Simulation summary

Q: What does PBEsol on r2SCAN geometries give for In dissolved in nickel disilicide (space group #225) (chemical-potential range limited by precipitation of the pure elements or by vacancies forming spontaneously, without other compounds as competing phases) (remark: not checked against measurements)?
A: The equilibrium Ea for interstitial diffusion from the ground-state site, Ni-rich is 6.50 eV and the equilibrium Ea for interstitial diffusion from the ground-state site, Si-rich is 5.82 eV.

Task: estimate the optB86b-vdW on r2SCAN geometries result for In dissolved in tungsten mononitride (space group #221) (chemical-potential range limited by precipitation of the pure elements or by vacancies forming spontaneously, without other compounds as competing phases) (remark: not checked against measurements).
Answer: equilibrium Ea for interstitial diffusion from the ground-state site, W-rich 5.73 eV and equilibrium Ea for interstitial diffusion from the ground-state site, N-rich 6.81 eV